{"formula": "Hf2GeSiAs2(001) slab", "sg": "No. 115", "case": "slab: large", "xc": "the study of adsorption in BEEF-vdW (on RPBE's structures)", "Bayesian error estimate σ for the adsorption energy of hydrogen (BEEF-vdW) [eV]": 0.08}
{"formula": "V9Hg2B16 (vanadium mercury boride)", "sg": "No. 166", "xc": "r²SCAN", "weighted surface energy of the Wulff shape [J/m²]": 1.26, "relative area of the most exposed facet family in the Wulff construction [%]": 69, "flatness of the Wulff construction": 4.82, "degree of elongation of the equilibrium particle shape": 1, "Wadell sphericity of the Wulff polyhedron": 0.63, "energy of formation for a particle 5 nanometres in size [eV/atom]": -0.548}
{"formula": "Ti5Ta3Al2B8C2", "sg": "P63/mmc", "xc": "r²SCAN", "net magnetization [Bohr magnetons per atom]": 0.00}
{"formula": "titania (TiO2)", "sg": "No. 59", "xc": "r2SCAN+rVV10", "net magnetization [Bohr magnetons per atom]": 0.00}
{"formula": "BiCoO3", "sg": "P21/m", "xc": "r2SCAN+U", "cell volume per atom [Å³ per atom]": 12.4}
{"formula": "Sc3InO6 (scandium indium oxide)", "sg": "No. 73", "xc": "HSE", "enthalpy of formation [eV/atom]": -3.19}
{"formula": "La2ZnO4 (lanthanum zinc oxide)", "sg": "No. 138", "xc": "r2SCAN+U", "enthalpy of formation [eV/atom]": -3.13}
{"formula": "wurtzite GeSi", "measured": "Si0.5Ge0.5 (alloy, amorphous): optical gap = 1.45 eV (film, hydrogenated a-Si,Ge:H, about 50 at.% Ge, glow discharge, Tauc plot)", "xc": "HSE", "computed minimum direct energy gap [eV]": 1.06, "computed E_gap with SO coupling [eV]": 0.90, "D_calc [g/cm³]": 3.91, "energy relative to competing phases [meV atom⁻¹]": 32}
{"formula": "TaO(AsO4)", "sg": "Pca21", "xc": "r²SCAN", "D_calc [g/cm³]": 5.29, "energy relative to competing phases [meV atom⁻¹]": -56, "cohesion energy [eV/atom]": 5.76}
{"formula": "Ba5Ca3Te8 (barium calcium telluride)", "sg": "No. 166", "xc": "r2SCAN+rVV10", "cell volume per atom [Å³ per atom]": 38.9}
{"formula": "Li2HgSn2F12 (lithium mercury tin fluoride)", "sg": "No. 35", "xc": "r2SCAN+rVV10", "D_calc [g/cm³]": 5.08, "energy relative to competing phases [meV atom⁻¹]": 63, "cohesion energy [eV/atom]": 3.91}
{"formula": "Hf3Ge (hafnium germanide)", "sg": "No. 86", "xc": "r²SCAN", "average vacancy-set energy [eV]": 2.59}